Compound & Symmetry & Method & Result \\
\hline
La3Ir2PtZn3 & P-62m & r²SCAN & interband ε_2 at 0.5 eV 84; interband ε_2 at 0.75 eV 48; interband ε_2 at 1 eV 41; interband ε_2 at 1.25 eV 37; interband ε_2 at 1.5 eV 29; interband ε_2 at 2 eV 21 \\
monoclinic Rh₂Pd₃Pt₂ & C2/m, #12 & r²SCAN & Curie point T_c 626 K; mean-field ordering temperature 855 K; Weiss temperature 719 K; energy width of the spin-wave spectrum 1030 meV \\
orthorhombic LaCo₅P₂ & Immm, #71 & r²SCAN & mean atoms-in-molecules (AIM) basin volume for La 18.7 Å3; mean atoms-in-molecules (AIM) basin volume for Co 11.7 Å3; mean atoms-in-molecules (AIM) basin volume for P 14.0 Å3 \\
rhombohedral TlScIn₂Cl₆ & R3̄, #148 & HSE & theoretical direct band gap 3.63 eV; theoretical E_g^SOC 3.47 eV; theoretical direct band gap with SOC 3.53 eV \\
monoclinic Ni₄Au₂Sn₇ & C2/m, #12 & r²SCAN & volume per atom 19 Å³ per atom \\
monoclinic ordered RbBr₀.₂Cl₀.₈ & C2/m, #12 & HSE & theoretical direct band gap 5.86 eV; theoretical E_g^SOC 5.77 eV \\
monoclinic SrCo₃O(PO₄)₃ & P2₁/m, #11 & r2SCAN+U & bulk-to-shear modulus ratio 2.28; longitudinal wave speed c_L 6.18 km/s; shear wave velocity 3.25 km/s; mean acoustic wave velocity 3.63 km/s; Debye temperature 474 K; minimal lattice thermal conductivity (k_min) 1.4 W/(m·K) \\
triclinic RbAuI₆ & P1̄, #2 & r2SCAN+rVV10 & splitting of the top two valence bands 0.14 eV \\
triclinic BaHf₁₅O₃₁ & P1, #1 & r²SCAN & number of 5p electrons per barium atom in filled states 5.8; mean energy of the filled barium 5p states measured from the valence band edge -9.99 eV; number of 5d electrons per hafnium atom in filled states 1.7; mean energy of the filled hafnium 5d states measured from the valence band edge -3.38 eV; number of 2p electrons per oxygen atom in filled states 5.0; mean energy of the filled oxygen 2p states measured from the valence band edge -2.39 eV \\
monoclinic La₂Ir₃Al₉ & C2/c, #15 & r²SCAN & volume per atom 17 Å³ per atom \\
orthorhombic BaIn₄Ga₂ & Cmmm, #65 & r²SCAN & EFG V_zz (Ba) 1.47 ×10²¹ V/m²; quadrupole asymmetry parameter for barium 0.60; Ba quadrupolar coupling magnitude 8.38 MHz; highest ν_NQR(Ba) 4.44 MHz; EFG V_zz (Ga) -1.01 ×10²¹ V/m²; quadrupole asymmetry parameter for gallium 0.80 \\
orthorhombic Cu₂Au₃Ga & Cmmm, #65 & r²SCAN & theoretical E_g^SOC 0.00 eV \\